DFT results

Crystal  Symmetry  Case  Method  Remark  Result
gas-phase ion-pair formation e⁻ + Cl2 → Cl⁺ + Cl⁻ + e⁻  -  parent molecule: chlorine  CCSD(T)//ωB97X-D3(BJ)  not checked against measurements  thermochemical threshold energy at 0 K 11.74 eV
the product complex of the gas-phase ligand exchange GaF3 + Al(C2H5)3 → Ga(C2H5)F2 + Al(C2H5)2F  -  singlet  ωB97X-D3(BJ)  -  Ga-F distance (bond that the reaction breaks) 1.94 Å; Ga-F Mayer bond order (bond that the reaction breaks) 0.48; Al-C distance (bond that the reaction breaks) 4.23 Å; Al-C Mayer bond order (bond that the reaction breaks) 0.00; Ga-C distance (bond that the reaction forms) 1.94 Å; Ga-C Mayer bond order (bond that the reaction forms) 1.07
gas-phase reaction BiMe2(OSiMe3) → BiMe2 + OSiMe3  -  -  a collision-limit estimate on ωB97M(2)//PBE0-D3(BJ)  not checked against measurements  log10 of an upper bound on the high-pressure rate constant in s⁻¹ (200 °C) -17.5; log10 of an upper bound on the high-pressure rate constant in s⁻¹ (300 °C) -11.1; log10 of an upper bound on the high-pressure rate constant in s⁻¹ (400 °C) -6.6
bcc Mo(001)/O/bcc Mo(001) junction with 28.5 O atoms per nm²  -  listed from the bottom up, close-packed rows parallel  r²SCAN  an idealized interface; a lower structure may exist  net Bader charge per area of the O -32.8 e/nm²
the gas-phase ion-pair formation e⁻ + SnH2(thf) → SnH(thf)⁺ + H⁻ + e⁻  -  thf: tetrahydrofuran  r²SCAN-D4//ωB97X-D3(BJ)  not checked against measurements  thermochemical threshold energy at 0 K 7.85 eV
anatase cell of 8 TiO$_{2}$ units in which aluminum replaces 2 of the titanium atoms and 1 oxygen atom is missing  -  lowest arrangement found, (101) film at +2% biaxial strain, space group P-1, the ideal anatase cell's axes, single domain at 0 K and fixed strain  DFT-LDA  the same calculation in r2SCAN+rVV10 missed its lab check; for one orientation of the dopants  permittivity between fields of ±1 MV/cm (normal to the film) 15.8; polarization induced by 1 MV/cm (normal to the film) 1.31 μC/cm²; energy density stored at 1 MV/cm (normal to the film) 0.65 J/cm³
gaseous i-C3F7I⁻  -  doublet, anion of: heptafluoro-2-iodopropane  ωB97X-D3(BJ)  -  highest Hirshfeld spin population on one F atom 0.05; lowest Hirshfeld spin population on one C atom 0.03; highest Hirshfeld spin population on one C atom 0.40; Hirshfeld spin population on the I atom 0.44
molybdenite (MoS$_{2}$)  P6$_{3}$/mmc  aluminum interstitial defect ($\mathrm{Al_{i}}$)  HSE  a charge may not be stable; a lower state may be missing; this method missed its lab check  transition level above valence band (+3/+2) 0.14 eV; transition level below conduction band (+3/+2) 1.31 eV
the gas-phase dissociative electron attachment e⁻ + ReO3H → ReO3⁻ + H  -  -  PBE0-D3(BJ)//ωB97X-D3(BJ)  not checked against measurements  thermochemical threshold energy at 0 K 0.00 eV
α-Al$_{2}$O$_{3}$  -  gallium dopant on an aluminum site ($\mathrm{Ga_{Al}}$), charge +1, spin 1/2, about C1 symmetry, nucleus: Al with 6 O at 1.84 to 1.96 Å, 1.93 Å from the atom with the most spin  DD-PBE0 on HSE06 geometries  -  quadrupole coupling eQVzz/h of ²⁷Al 3.44 MHz; net spin on the atom (in its Voronoi cell) -0.005 electrons
amorphous Si2N2O with 1.7 NH2, 3.4 OH and 3.4 NH per nm²  -  reaction O-H* + Si2H6 → O-SiH3* + SiH4, 1.18 nm² cell, gas at 10 Pa  transition-state theory on optB88-vdW//r²SCAN+rVV10  r2SCAN+rVV10 missed its lab check on sticking probabilities; its edge-sharing tetrahedra may be unusually reactive; one patch of a glass that a learned potential made; the slab has a lower form; with estimated vibrations  log10 of the net rate per site in s⁻¹, ignoring competing reactions (150 °C) -13.2; log10 of the net rate per site in s⁻¹, ignoring competing reactions (250 °C) -10.7; log10 of the net rate per site in s⁻¹, ignoring competing reactions (350 °C) -8.9; log10 of the net rate per site in s⁻¹, ignoring competing reactions (450 °C) -7.6
isolated slab with 8 metal-atom layers built from bulk P42/nmc Hf$_{0.5}$Zr$_{0.5}$O$_{2}$ in the (112) orientation  -  indexed on a 3.6 × 3.6 × 5.2 Å cell, Hf and Zr in alternate planes, with 2 H2O taken up on each face per 37 Å² cell  PBEsol on r²SCAN+rVV10 geometries  the same calculation in r2SCAN+rVV10 missed its lab check; it may have no barrier to the lower form; rough, as the bare film leaves this phase; only metastable  energy change from the bare film (per H2O taken up, negative if favorable) -1.478 eV
GaN(10$\bar{1}$0) facet whose top Ga atoms each carry one OH and whose top N atoms each carry one H  -  etch step *Ga + *OH + HF(g) → *Ga-F + H2O(g) (HF turning OH into H2O), 0.99 nm² cell  transition-state theory on r²SCAN+rVV10  not checked against measurements; the products lie above the transition state  log10 of the rate constant of crossing the barrier in s⁻¹ (from the adsorbed state, 25 °C) 9.6; log10 of the rate constant of crossing the barrier in s⁻¹ (from the adsorbed state, 250 °C) 10.7; log10 of the rate constant of crossing the barrier in s⁻¹ (from the adsorbed state, 600 °C) 11.3
layered hexagonal (held flat) Zn0.67Mg0.33O with Be on 16.7% of the cation sites  -  stress-free, one quasi-random Zn24Mg16Be8O48 cell  r²SCAN  not checked against measurements  lattice constant a 3.303 Å; lattice constant c 4.467 Å
beta-Si$_{3}$N$_{4}$  -  germanium dopant on a silicon site complexed with a hydrogen interstitial defect ($\mathrm{Ge_{Si}}$–$\mathrm{H_{i}}$), charge 0, spin 1/2, about Cs symmetry, nucleus: H with 1 N at 1.00 Å, part of the defect, 2.36 Å from the atom with the most spin  HSE  this charge is never the stable one  isotropic ¹H hyperfine coupling a 0.24 MHz; axial ¹H hyperfine coupling b (A∥ = a + 2b) 1.58 MHz; net spin on the atom (in its Voronoi cell) 0.001 electrons
addition reaction WOCl$_{4}$ + SiH$_{4}$ → WH(SiH$_{3}$O)Cl$_{4}$ in the gas phase  -  -  ωB97X-D3(BJ)  -  Hirshfeld charge on the W in the first reactant 0.69 e; Si-H distance (reacting bond in the second reactant) 1.48 Å; Si-H Mayer bond order (reacting bond in the second reactant) 0.96; Hirshfeld charge on the Si in the second reactant 0.29 e
reaction Mo((CH3)3CN)2(N(CH3)2)2* → Mo(CH3C(CH2)(CH3)N)((CH3)3CN)(N(CH3)2)2* + H* on Si-terminated hexagonal MoSi2(10-11)  -  -  RPBE//rev-vdW-DF2  a lower path, on which other bonds change too, may exist  energy of the transition state relative to the gas-phase reactant 3.05 eV
HfOs  Pm$\bar{3}$m  -  PBEsol + Boltzmann transport with electron-phonon scattering  the same calculation in r2SCAN missed its lab check on Hall coefficients for a constant mean free path  ordinary weak-field Hall coefficient at 295 K (negative if electron-like) 13.8 ×10⁻¹⁰ m³/C; phonon-limited Hall mobility at 295 K 380 cm²/(V s)
gas-phase ion-pair dissociation e⁻ + CFCl$_{2}$Br → CFClBr⁺ + Cl⁻ + e⁻  -  -  r²SCAN-D4//ωB97X-D3(BJ)  not checked against measurements  thermochemical threshold energy at 0 K 7.58 eV
unsupported 12-cation-layer (010) slab cleaved from ferroelectric o-ZrO$_{2}$ (Pca21)  -  polar axis c, bare  one-shot HSE06 on r²SCAN+rVV10 orbitals and geometries  not checked against measurements; the k-mesh can miss a band edge  electron affinity (from the bulk band edge, mean of both faces) 2.68 eV
first transition state in the aqueous cleavage of the Si-N bond of Si(NH2)2-NH in the ring Si(NH2)2NH(SiH2NH)2 (a cluster model of silicon nitride) by water (helped by H3PO4)  -  3 further explicit waters, etchant at 1 mol/L, associative path; at this point: Si-O forms  B3LYP-D4/C-PCM  -  Si-N distance (bond to the leaving group) 1.714 Å; magnitude of the imaginary frequency 84 cm-1; Si-O distance (forming bond) 2.297 Å; angle between the forming bond and the bond to the leaving group 87 degrees
gaseous MnOBr  -  name: bromooxomanganese  ωB97X-D3(BJ)  -  Mn-O distance 1.779 Å; Mn-Br distance 2.327 Å; Br-Mn-O angle 180 degrees
(100) surface of β-ZrF$_{4}$ with one ZrF$_{4}$ unit added  -  reaction Zr* + 4 F* + 3 Zn(C2H5)2(g) → ZrF(C2H5)3(g) + 3 ZnF(C2H5)(g) at the added Zr atom (originally bonded to 6 F), 1.54 nm² cell  ωB97M-V//r²SCAN+rVV10  r2SCAN+rVV10 missed its lab check on which materials etch  overall reaction energy per atom removed 5.78 eV
a free-standing (110) film of 8 cation layers cut from polar orthorhombic (Pca21) HfO2  -  polar axis c, with 5 H2O taken up on each face per 36 Å² cell  PBEsol on r²SCAN+rVV10 geometries  not checked against measurements  energy relative to the bulk monoclinic (P21/c) phase and free H2O at 0 K -226.5 meV per cation; energy of the crystal that it was cut from relative to the bulk monoclinic (P21/c) phase 60.0 meV per cation
a-SiO$_{2}$ with a surface OH coverage of 4.1 per nm²  -  reaction O-H* + MoCl5 → O-MoCl4* + HCl at a full inhibitor layer of butanoic acid (bound by nPrCOOH + OH* → C4H7O2* + H2O; 3.4 per nm²), 1.45 nm² cell, gas at 10 Pa  transition-state theory on rev-vdW-DF2//r²SCAN+rVV10  not checked against measurements; an unconfirmed saddle; one patch of a glass that a learned potential made; the separated products may be too high; the slab has a lower form; with estimated vibrations  log10 of the net rate per site in s⁻¹, ignoring competing reactions (250 °C) -17.2; log10 of the net rate per site in s⁻¹, ignoring competing reactions (400 °C) -13.5; log10 of the net rate per site in s⁻¹, ignoring competing reactions (550 °C) -11.1
Co  P6$_{3}$/mmc  decohesion at a (0001) layer of palladium atoms substituting for cobalt, 4.78 Pd per nm² or 1 per 4 primitive cells of the plane, neutral cell, cut between atomic planes 1.98 Å apart  GGA-PBEsol  -  largest atomic magnetic moment (at a rigid opening of 0.25 Å) 1.73 μB; largest atomic magnetic moment (at a rigid opening of 0.45 Å) 1.76 μB; largest atomic magnetic moment (at a rigid opening of 0.52 Å) 1.77 μB; largest atomic magnetic moment (at a rigid opening of 0.65 Å) 1.78 μB; largest atomic magnetic moment (at a rigid opening of 0.9 Å) 1.79 μB; largest atomic magnetic moment (at a rigid opening of 1.4 Å) 1.79 μB
amorphous In-Ga-Zn oxide (In:Ga:Zn = 10:1:1)  -  O atom (bonded to 4 In; 3.33 Å from the defect) at interstitial H (charge -1; as a hydroxyl; nearest metals Ga at 2.4 Å, In at 2.4 Å, Zn at 2.6 Å, In at 2.8 Å and In at 3.1 Å)  r²SCAN  such values missed their lab check; a learned potential made the glass; metals trap two of the electrons, and in HSE06 such forms are almost never as stable as charge +1; includes a lasting rearrangement of the glass  quadrupole coupling C_Q of ¹⁷O 1.65 MHz; field-gradient asymmetry η 0.69
Ta  Im$\bar{3}$m  C–vacancy complex, vacancies in equilibrium, under 1 bar each of CH4 and H2, if no compound forms  r²SCAN+rVV10 on rescaled r²SCAN geometries  not checked against measurements  log10 of the solubility in C atoms per host atom (100 °C) -24.9; log10 of the solubility in C atoms per host atom (400 °C) -10.9; log10 of the solubility in C atoms per host atom (800 °C) -4.2
anatase TiO2  I41/amd  vanadium (V, which isn't a vacancy) on Ti's site  r²SCAN  -  unpaired electrons (charge +1) 0.0; unpaired electrons (charge 0) 1; unpaired electrons (charge -1) 2; local moment on the V atom (charge 0, in its PAW sphere) 0.89 μB; local moment on the V atom (charge -1, in its PAW sphere) 1.62 μB
amorphous MoO$_{3}$ slab with a surface OH density of 4.1 per nm², modeling the native oxide on molybdenum  -  reaction Ru(tmm)(CO)3 → Ru(tmm)(CO)2* + CO (Ru(tmm)(CO)3 = tricarbonyl(trimethylenemethane)ruthenium), 1.46 nm² cell  optB88-vdW//r²SCAN+rVV10  r2SCAN+rVV10 missed its lab check on barriers; a lower path may exist; its electronic state is in doubt; may be too low, as electrons probably enter the slab's coarsely sampled conduction band; one patch of a glass that a learned potential made  activation barrier (from the adsorbed state) 1.82 eV; transition-state energy (relative to the separated reactants) 0.91 eV
charge-compensated Mo-doped polar orthorhombic HfO$_{2}$ (Pca2_1) with Mo on 6.25% and vacancies on 3.12% of the cation sites  -  stress-free, one quasi-random Hf29Mo2O64 cell  r²SCAN  not checked against measurements  Hill bulk modulus 162 GPa; Hill shear modulus 99 GPa
Σ51 (117)[1-10] symmetric tilt grain boundary in bcc W  -  -  GGA-PBEsol  the same calculation in r2SCAN missed its lab check  grain boundary energy 2.597 J/m²